r2SCAN meta-GGA run on TiSeO₄ in P2/m, #10, at 7.5 GPa finished: theoretical E_gap = 0.83 eV
DFT (PBEsol) run on GeScInSe₄ in I-4m2, #119, +1% biaxial strain in the (001) plane finished: theoretical E_gap = 0.00 eV